Simulation summary

Task: estimate the r2SCAN+rVV10 result for the band of the O-H stretch of OH bonded to Si (one mode per cell) at the reacting site before the step O-Ru(C5H5)* + HCOOH → O-Ru(O2CH)* + CpH (earlier: RuCp2 binds at O-H and loses Cp as CpH) on (101) surface of α-cristobalite SiO2 with 4.9 Q³ silanols/nm² (1.6 nm² cell) (remark: such values missed their lab check in r2SCAN+rVV10).
Answer: harmonic normal-mode frequency 3775 1/cm, Morse estimate of the anharmonic vibrational wave number 3585 1/cm and harmonic vibrational frequency upon H-to-D isotopic substitution 2749 1/cm